Computed values

When an ultrathin sheet of VOCl (vanadium oxymonochloride) (+1% biaxial strain in its plane) is calculated with PBEsol, the work function is 5.28 eV.